DFT results

aminated monoclinic HfO2(001), with 3.8 bridging NH2 and 3.8 bridging OH per nm², reaction N-H* + SiH3(NiPr2) → N-SiH3* + HNiPr2 (first ligand exchange), computational cell spanning 1.06 nm^2 / r2SCAN+rVV10 (remark: charges from the smooth valence density) / Bader charge of the reacting H atom at the transition state: 0.49 e / Bader charge of the reacting Si atom at the transition state: 2.86 e